At the HSE06 level, interstitial Hf in monoclinic HfO2 (P21/c) (net spin 1 μB at charge +3 and 0 μB at charge +2) (remark: such energies were too low in their lab check) shows a vertical optical emission energy, conduction band to defect, charge +3 before capture of 1.02 eV and a vertical absorption energy for exciting an electron from the defect at charge +2 to the conduction band of 2.61 eV.

According to HISS, the Ag<sub>i</sub> defect in beta-Si<sub>3</sub>N<sub>4</sub> (net spin 1 μB at charge 0 and 0 μB at charge -1) (remark: such values missed their lab check) has a vertical optical emission energy, conduction band to defect, charge 0 before capture of 0.32 eV, a vertical absorption energy for exciting an electron from the defect at charge -1 to the conduction band of 2.35 eV, a vertical emission energy for radiative hole capture at charge state -1 of 4.27 eV and a vertical photoionization energy for hole emission from charge state 0 of 6.30 eV.